Computed values

Q: What does GGA-PBEsol give for cubic WNb (Fd-3m)?
A: The near-Fermi-level density of states (DOS, window half-width ≈ 0.2 eV) is 0.620 states/eV per atom and the avg. Fermi velocity v_F is 7.633 10⁵ m/s.

Q: What does HSE give for rhombohedral Zr2HfN (R-3m)?
A: The near-Fermi-level density of states (DOS, window half-width ≈ 0.2 eV) is 0.704 states/eV per atom and the avg. Fermi velocity v_F is 3.822 10⁵ m/s.

Q: What does GGA-PBEsol give for the (110) surface of Sc2NiAg (P4/mmm) (4.5 Å film)?
A: The near-Fermi-level density of states (DOS, window half-width ≈ 0.2 eV) is 0.978 states/eV per atom.

Q: What does GGA-PBEsol give for the (100) surface of ScAlGe (C2/m) (12.3 Å film)?
A: The near-Fermi-level density of states (DOS, window half-width ≈ 0.2 eV) is 0.591 states/eV per atom.